Calculated properties

Task: estimate the r2SCAN on HSE06 geometries result for the sulfur–vacancy complex (S_O–Vac_Zn) in zinc oxide (charge +1, spin 1/2, about C1 symmetry, nucleus: O with 4 Zn at 1.93 to 2.01 Å, 3.7 Å from the atom with the most spin) (remark: in a test radical the isotropic part was over 25% off the all-electron value).
Answer: ¹⁷O Fermi contact term -8.32 MHz and axial component of the ¹⁷O hyperfine tensor, (A∥ − A_iso)/2 -4.12 MHz

Task: estimate the DFT-r2SCAN result for a Zn atom (bonded to 4 O at 1.92 to 2.00 Å) (the highest in coupling of 3 such) in amorphous InZnO_x (In/Zn = 1/5) (defect-free, quenched sample 6) (remark: such values missed their lab check; a learned potential made the glass).
Answer: electric quadrupole interaction constant C_Q(⁶⁷Zn) -7.8 MHz and asymmetry parameter η of the electric field gradient tensor 0.62

Task: estimate the r2SCAN molecular dynamics result for the recoil ejection of H2O from the surface of reconstructed amorphous InGaZnO4 with OH, plus 5.2 HCl per nm² (kick along the outward normal to the group H2O as a whole, which has no covalent bonds to the surface and whose O lies 1.08 Å below the highest atom, 1.16 nm² cell at 0 K, one trajectory after a recoil of 1.122 eV) (remark: may be off, as the trajectory didn't conserve energy well; a learned potential made the glass).
Answer: normal translational energy of H2O at t = 16.3 fs 0.86 eV, normal translational energy of H2O at t = 34.3 fs 0.59 eV, normal translational energy of H2O at t = 55.3 fs 0.44 eV, normal translational energy of H2O at t = 79.3 fs 0.36 eV, normal translational energy of H2O at t = 106.3 fs 0.30 eV and normal translational energy of H2O at t = 134.8 fs 0.27 eV

Q: What does r2SCAN+rVV10 on rescaled r2SCAN geometries give for Ar trapped at a vacancy of Ti in Ti2N (space group P42/mnm) (Ar next to 4 N and 5 Ti, including the vacancy's formation, Ar taken from Ar gas, removed Ti referred to the pure element) (remark: not checked against measurements)?
A: The solution energy without ZPE correction is 8.13 eV and the heat of solution with the ZPE correction calculated in r2SCAN is 8.17 eV.

Task: estimate the r2SCAN with a full core hole result for an O atom (neighbours Ga at 1.84 Å (which has 4 O), Ga at 1.85 Å (5 O), Ga at 1.95 Å (5 O)) in amorphous InGaO_x (In/Ga = 1/5) (defect-free, quenched sample 2, 1 eV broadening, energy scale calibrated to ZnO's measured peak) (remark: such values missed their lab check; a learned potential made the glass).
Answer: rising-edge energy at 0.25 Mb in the O K-edge absorption spectrum 532.98 eV, center of gravity of the O K-edge absorption from 528 to 548 eV 538.99 eV, O K-edge XAS peak position (1st of 3 peaks) 534.8 eV, E_peak (O K-edge XAS, 2nd of 3 peaks) 537.4 eV and O K-edge photoabsorption peak location (no. 3 of 3) 542.0 eV

Q: What does RPBE//rev-vdW-DF2 give for CH3OH* → CH3O* + H* on Ru(0001) already carrying 11.8 × 10¹⁴ F adatoms/cm² (1.02 nm² cell) (remark: the barrier may be too high, as the path starts above the reactants' lowest state)?
A: The activation energy (Ea) relative to the adsorbed reactant state is 2.06 eV, the reverse activation barrier from the separately adsorbed products is 0.89 eV, the transition-state energy relative to the gas-phase reactant is 1.52 eV and the ΔΔE_TS (covered − clean, each vs. gas phase) is 0.80 eV.

Task: estimate the r2SCAN+rVV10 result for the reaction N-H* + Si(OMe)4 → N-Si(OMe)3* + MeOH (first ligand exchange) on β-phase Si3N4(0001) at coverages of 6.0 NH2 nm⁻² and 6.0 NH nm⁻² (1.50 nm² cell).
Answer: highest occupied orbital energy E_HOMO of the unreacted slab (vacuum level at zero) -4.24 eV, slab LUMO energy relative to vacuum before the reaction step -0.54 eV and Δμz per cell at the TS relative to the surface before reaction (z along the outward normal) -0.13 e Å

Q: What does rev-vdW-DF2 give for atomic Cl adsorbed on Ni/Si-terminated NiSi(111) precovered with 1.9 Me-amd per nm² (1.54 nm² cell, Me-amd: N,N'-dimethylacetamidinate) (remark: this method missed its lab check on clean surfaces; the layer rearranges into a higher form than its reference, and a lower one may exist; the search may have missed a lower arrangement of the layer; the clean surface's cell may differ in width)?
A: The adsorption energy penalty vs. the clean surface (positive = weaker binding) is 0.12 eV.

Q: What does DD-r2SCAN give for C on O's site next to interstitial K in α-quartz SiO2 (space group P3221) (net spin 2 μB at charge +1 and 1 μB at charge 0, in a metastable form at charge +1)?
A: The trap level Et − Ev (+1/0) is 4.15 eV and the trap depth Ec − Et (+1/0) is 6.43 eV.

Q: What does DFT-r2SCAN give for a Zn atom (bonded to 4 O; 3.71 Å from the defect) at an O vacancy (charge +2; the missing O was bonded to 3 In and 1 Zn; nearest metals In at 2.3 Å, Zn at 2.4 Å, In at 2.7 Å, In at 2.8 Å and In at 3.0 Å) in amorphous InZnO_x (In/Zn = 2/1) (remark: not checked against measurements; a learned potential made the glass; includes a lasting rearrangement of the glass; without the cell's charged background, about 0.2 eV higher per unit of positive charge; with the core hole its sign may differ)?
A: The initial-state ΔBE(Zn 1s) vs. the Zn mean in the defect-free film is -0.01 eV and the initial-state ΔBE(Zn 1s) vs. the same atom without the defect is 0.21 eV.

Task: estimate the DFT-r2SCAN result for a substitutional manganese impurity at the magnesium site (Mn_Mg) in ordered Mg0.5Zn0.5O (space group Pmc21, orthorhombic) (an ordered alloy).
Answer: m_loc(Mn), q = +1, PAW-sphere projection 3.65 μB and m_loc(Mn), q = 0, PAW-sphere projection 4.43 μB

Q: What does PBE0-D3(BJ)//ωB97X-D3(BJ) give for the reactant complex of the gas-phase reaction Ta(N(CH3)2)5 + SiH3OH → Ta(N(CH3)2)4(OSiH3) + HN(CH3)2 (singlet; second reactant: a molecular model of a lone silanol, in its smallest model; surface modeled: silica) (remark: not checked against measurements)?
A: The H(298 K) − ΣH(free reactants, 298 K) is -20.2 kJ/mol.

Q: What does rev-vdW-DF2//r2SCAN+rVV10 give for the reaction H2(g) + CH3* → H* + CH4(g) (exchange with a surface group; the molecule's H atom bonds to the surface group's C atom, and the rest of the molecule stays on the surface) at a surface In atom on otherwise clean InP(110) (a neighbouring P bears H, 1.47 nm² cell) (remark: not checked against measurements)?
A: The energy barrier measured from the adsorbed state is 1.24 eV, the apparent barrier referenced to separated reactants is 1.16 eV, the reverse reaction barrier relative to the adsorbed product state is 1.43 eV and the maximum uphill energy along the full pathway through desorption, from any state to any later one is 1.24 eV.

Task: estimate the CCSD(T)//ωB97X-D3(BJ) result for the protolysis reaction SnCl4(g) + CH3CH(CH3)OH(g) → Sn(CH3CH(CH3)O)Cl3(g) + HCl(g).
Answer: reaction enthalpy ΔHr (298 K) 37.6 kJ/mol

Q: What does r2SCAN on r2SCAN+rVV10 geometries give for 2H-WSe2 (P63/mmc) with Ru on 4.17% of the W sites (6.7×10²⁰ cm⁻³) (bulk layered crystal, periodic array of neutral dopants, at the undoped r2SCAN+rVV10 lattice, site symmetry mm2, no spin-orbit coupling) (remark: not checked against measurements; another form is close in energy, and other methods may prefer it; one dopant per cell can't show mixed charge states)?
A: The free-carrier-to-dopant ratio n_free/N_dop (carriers in host bands) is 0.00.

Q: What does r2SCAN+rVV10 give for TaCl5 on clean Cu(100) (coverage 0.99 per nm², intact)?
A: The energy cost of deforming the surface to its adsorbed geometry is 0.08 eV, the molecular deformation energy on adsorption is 1.67 eV, the adsorbate-surface interaction energy E_int at the adsorbed geometry is -3.96 eV, the E_ads,nl (nonlocal dispersion part of the adsorption energy) is -0.78 eV, the ΔZPE of adsorption is 0.00 eV and the highest-frequency harmonic mode of the adsorbate is 349 cm-1.

Q: What does DFT-r2SCAN give for an O atom (bonded to 2 Ga and 1 Zn; to 2 Ga and 2 Zn without the defect; 2.90 Å from the defect) at an O vacancy (charge +2; the missing O was bonded to 2 Ga and 1 Zn; nearest metals Ga at 1.9 Å, Zn at 2.6 Å, Ga at 2.6 Å, Ga at 3.3 Å and Zn at 3.4 Å) in amorphous multicomponent oxide with In, Ga and Zn cations in a mole ratio of 1:3:2 (remark: such values missed their lab check; a learned potential made the glass)?
A: The ¹⁷O quadrupole coupling constant (C_Q) is 5.11 MHz and the asymmetry parameter η of the electric field gradient tensor is 0.37.

Task: estimate the PBEsol on r2SCAN+rVV10 geometries result for K-site-substituted KTaO3 in the perovskite structure (1 Na per 8 f.u.) (stress-free, space group Pm-3m, pseudocubic axes a ≤ b ≤ c) (remark: not checked against measurements).
Answer: average a-axis dynamical effective charge of potassium 1.15 e, mean Born charge of potassium in the b direction 1.15 e, mean K Born charge Z* parallel to the c axis 1.15 e, average a-axis dynamical effective charge of sodium 1.16 e, mean Born charge of sodium in the b direction 1.16 e and mean Na Born charge Z* parallel to the c axis 1.16 e

Q: What does DD-PBE0 on HSE06 geometries give for a substitutional tantalum impurity at the hafnium site (Ta_Hf) in ordered Hf0.5Zr0.5O2 (space group Pc, monoclinic) (polar orthorhombic phase, Hf and Zr in alternate (001) planes, charge -2, spin 1/2, about C1 symmetry, nucleus: O with 2 Zr at 2.03 to 2.12 Å and 1 Ta at 2.06 Å, 2.06 Å from the atom with the most spin) (remark: this charge is never the stable one)?
A: The ¹⁷O Fermi contact term is -1.75 MHz, the axial component of the ¹⁷O hyperfine tensor, (A∥ − A_iso)/2 is -5.09 MHz, the CQ(¹⁷O) is 2.42 MHz and the integrated spin magnetization in the atom's Voronoi volume is 0.051 electrons.

Task: estimate the HSE06 on r2SCAN geometries result for a Ga atom (bonded to 4 O; 3.76 Å from the defect) at an O vacancy holding one H (charge -1; as H on metal; the missing O was bonded to 2 In and 2 Ga; nearest metals Ga at 1.6 Å, In at 2.1 Å, Ga at 2.2 Å, In at 2.8 Å and Zn at 3.4 Å) in amorphous multicomponent oxide with In, Ga and Zn cations in a mole ratio of 3:2:1 (remark: such values missed their lab check; a learned potential made the glass; it may ionize in a larger cell; metals trap two of the electrons, and in HSE06 such forms are almost never as stable as charge +1).
Answer: ⁷¹Ga C_Q 16.9 MHz

Q: What does LAK on r2SCAN geometries give for a Ga atom (bonded to 4 O; 2.47 Å from the defect) at interstitial H (charge -1; as a hydroxyl; nearest metals Ga at 2.5 Å, In at 2.5 Å, In at 2.7 Å, In at 2.7 Å and In at 2.8 Å) in amorphous InGaO_x (In/Ga = 1/1) (remark: such values missed their lab check; a learned potential made the glass; it may ionize in a larger cell; metals trap two of the electrons, and in HSE06 such forms are almost never as stable as charge +1; includes a lasting rearrangement of the glass)?
A: The ⁷¹Ga C_Q is -15.4 MHz.

Task: estimate the DFT-HSE06 result for interstitial W in monoclinic HfO2 (space group P21/c) (in its lowest form at each charge) (remark: the supercell may bias an open shell's anisotropy; not checked against measurements).
Answer: hydrostatic strain-induced shift in formation energy for charge state q = +1 at ΔV/V = -1.5%, with EF at the valence band maximum 319 meV, hydrostatic strain-induced shift in formation energy for charge state q = +1 at ΔV/V = +1.5%, with EF at the valence band maximum -307 meV, formation enthalpy change of the defect in charge state +1 with -2% equibiaxial strain in the (001) plane, Fermi energy at the valence-band edge 130 meV, formation enthalpy change of the defect in charge state +1 with +2% equibiaxial strain in the (001) plane, Fermi energy at the valence-band edge -200 meV, formation energy relative to the unstrained crystal at -1% strain under [100] uniaxial stress, charge +1, Fermi energy at the valence band edge 73 meV and formation energy relative to the unstrained crystal at +1% strain under [100] uniaxial stress, charge +1, Fermi energy at the valence band edge -69 meV

Task: estimate the PBE0-D3(BJ)//ωB97X-D3(BJ) result for the gas-phase dissociative ionization e⁻ + Ti(NMe2)3(O2CH) → Ti(NMe2)2(O2CH) + NMe2⁺ (rearranged) + 2 e⁻ (remark: not checked against measurements).
Answer: thermodynamic threshold energy at 0 K 8.68 eV

Q: What does r2SCAN ΔSCF on HSE06 geometries give for a Zn atom (bonded to 4 O at 1.95 to 2.17 Å; 4.5 Å from the defect's centre; 0.9 Å into the amorphous InGaZnO4 from the interface) at an O vacancy with 2 N in place of 2 O beside it (charge +5; spin moment 1 μB; 4.0 Å into the amorphous InGaZnO4 from the interface) in a stack of model 2 of an amorphous SiO2 film on amorphous InGaZnO4 (remark: atoms' shifts narrowly missed their lab check; one small model of the interface; the mean of any spin-split line; includes a wider rearrangement of the stack; an unsure alignment; atoms move off their sites; the defect has rebonded away from its first site)?
A: The Zn 2p core-level shift with respect to the mean binding energy in the interior of a-InGaZnO4 without the defect is 1.69 eV.